Within HSE06, a neutral hydrogen interstitial (Hᵢ) in RbMnVBr₆ in #149 (27-atom host supercell) is found to have a density of states within about 0.4 eV of the Fermi energy of 0.103 states/eV per atom, a spin polarization ratio near the Fermi energy of 100 %, a total magnetization of the cell of 22 μ_B and a maximum site-projected spin moment of 4.644 μ_B. Na₂NiFeF₇ weberite was studied in r2SCAN+rVV10 (remark: not the ground state), where its maximum site-projected spin moment equals 4.173 μ_B. Measurements on it find an ordered moment of 5 μB (weberite, for Fe). Within r2SCAN, a neutral germanium-on-arsenic antisite defect (Ge_{As}) in Hf₆GeAs₂ in #157 (27-atom supercell, referenced to the pure elements) is found to have a formation energy E_f of 0.35 eV. Within PET-OMAD-S (machine-learned potential), S substituting for As (site 1 of 2) in B4PAs2Sb in Cm (1 in 12) is found to have a substitutional energy of 0.50 eV. Within PBEsol+D3(BJ), MgLa₂ in #63 (remark: doubtful: it includes the strain energy of another functional's geometry) is found to have an enthalpy of formation of 0.04 eV per atom. A neutral indium self-interstitial (Inᵢ) in In₂GaAl₃P₆ in #6 (24-atom host supercell) was studied in HSE06, where its theoretical widest DOS gap near the Fermi level EF equals 0.739 eV and its theoretical E_gap (HOMO-LUMO) equals 0.000 eV. Mn substituting for Mg in MgZr6Al in P4/mmm (1 in 4) was studied in PBEsol (remark: doubtful), where its total magnetization of the cell equals 3.887 μ_B. Within MS-PBEl, Ti₂CrIr in #123 is found to have a density of states within about 0.4 eV of the Fermi energy of 0.857 states/eV per atom. Within SG4, ZrTi2V2N5 in I4/mmm is found to have a theoretical E_gap of 0.00 eV. Within rVV10, a sheet of VTeSe4 in P-1 (2 layers) is found to have a cleavage energy Ecl of 0.47 J/m2. Within r2SCAN, the (11-20) surface of Rb2HfF6 in P-3m1 (9.1 Å film) is found to have an EA of 1.50 eV. Within PBEsol, a (100) surface slab of Ca₄GeS₅ (ca. 9 Å thick, in the ordered crystal's own setting, outermost Ca sites occupied by Zn) is found to have an EA of 3.33 eV. Within HSE06, BaPbZr₂O₆ in #44 is found to have an enthalpy of formation of -3.03 eV per atom. HfNiCuIn in #164 was studied in SG4, where its density of states within about 0.4 eV of the Fermi energy equals 0.530 states/eV per atom. Within r2SCAN+SOC, Zn substituting for Ca in Ca3AlO in Pm-3m (1 in 24) (remark: doubtful) is found to have a substitutional energy of 1.91 eV. Pt substituting for Sn in chalcopyrite ZnSnP2 in I-42d (1 in 10) was studied in PBEsol, where its substitutional energy equals 0.95 eV. Within BEEF-vdW, sulfur-site arsenic (As_{S}) (next to 2 Mn and 1 Ta) in a sheet of TaMn₂S₆ (1 out of 18) (remark: doubtful: the result may have an error that comes from the set-up or the analysis) is found to have a work function Φ of 5.68 eV. A neutral silver vacancy (V_{Ag}) in Sr₂Ag₂NiO₂Se₂ in #139 (36-atom host supercell) was studied in r2SCAN (remark: doubtful), where its total magnetization of the cell equals 7.013 μ_B and its maximum site-projected spin moment equals 1.491 μ_B. Within vdW-DF-cx, a sheet of WMo2Se3Te3 in Cm (2 layers) (remark: doubtful) is found to have an ionization potential of 4.71 eV. Within SOGGA, a (10-10) surface slab of Cu₅Al (thickness ≈ 8 Å, indexed as {11-20} in the underlying hexagonal cell, Ru substituted for the outermost Cu) is found to have a density of states within about 0.2 eV of the Fermi energy of 0.830 states/eV per atom. Nickel-site palladium (Pd_{Ni}) (6-fold site) in Ni₂AuSe₃ in #164 (1 out of 12) was studied in SG4, where its density of states within about 0.4 eV of the Fermi energy equals 0.391 states/eV per atom. Within r2SCAN+D3(BJ), a neutral molybdenum vacancy (V_{Mo}) (next to 4 S and 2 Se) in TiMo₃S₇Se in #6 (24-atom host supercell) (remark: doubtful: the cell, or its vacuum, may be too small for this result) is found to have a density of states within about 0.4 eV of the Fermi energy of 0.436 states/eV per atom. Hf3TaS2Te5Se in Pm was studied in r2SCAN+D3(BJ), where its density of states within about 0.4 eV of the Fermi energy equals 0.359 states/eV per atom, its isotropic shear modulus μ (Hill approximation) equals 20.91 GPa, its E_VRH equals 50.44 GPa, its energy of mixing ΔE_mix (reference states: Hf₃TaS₂Se₆ and Hf₃TaS₂Te₆, both in space group P2/m) equals 8.030 meV per atom and its Voigt-Reuss-Hill Poisson ratio ν_VRH equals 0.206. A neutral fluorine interstitial (Fᵢ) in SrRhO₆I in #149 (27-atom host supercell) was studied in PBEsol, where its total magnetization of the cell equals 1 μ_B and its maximum site-projected spin moment equals 0.131 μ_B. Within HSE06, a two-dimensional (2D) nanosheet of PbGeI₄ in #12 (1L) is found to have an electron effective mass of 0.25 m_0. Ni₃Cu₂Al₃ in #2 was studied in PBEsol, where its softest optical mode frequency at q = 0 (negative if unstable) equals 92.31 cm^-1. Yttrium-site scandium (Sc_{Y}) in M'-type YTaO₄ (1 out of 4) was studied in N12 (remark: doubtful: it includes the strain energy of another functional's geometry), where its substitutional energy equals 0.99 eV. Within r2SCAN, a Sc₅Ag₄In(110) slab in #123 (9.6-Å-thick slab) is found to have a density of states within about 0.2 eV of the Fermi energy of 0.877 states/eV per atom. Within MACE-MPA-0 (machine-learned potential), a neutral aluminum-on-tantalum antisite defect (Al_{Ta}) (next to 3 Al, 3 Fe, 9 Mn and 1 Ta) in Ta₃Mn₇FeAl in #156 (36-atom supercell, referenced to the pure elements) is found to have a formation energy E_f of 0.31 eV. Bi substituting for Sb in Al5NAs3Sb in P1 (1 in 4) was studied in r2SCAN, where its theoretical E_gap (HOMO-LUMO) equals 0.000 eV. YSeS in P1 was studied in r2SCAN, where its bulk elastic modulus equals 68 GPa. Silicon-site phosphorus (P_{Si}) (next to 1 Al and 6 Mn) in Mn₃Al₂Si₃ in #2 (1 out of 12) was studied in r2SCAN (remark: doubtful: the cells may be in different spin or electronic states, so their differences needn't come from the stated change), where its density of states within about 0.4 eV of the Fermi energy equals 0.346 states/eV per atom, its spin polarization ratio near the Fermi energy equals -60.42 % and its maximum site-projected spin moment equals 2.323 μ_B.